Computed values

We ran MACE-MPA-0 (machine-learned potential) on CaAg2SiSTe3 (Cm) (remark: without LO-TO splitting) and found that its top zone-centre optical mode is 427 1/cm.
We ran AM05 on As$_2$SiZn (No. 33) and found that its calculated minimum direct energy gap is 1.090 eV. When As2SiZn (chalcopyrite, I-42d) is measured, the smallest direct gap is 2.12 eV (300 K, A transition, pseudodirect material).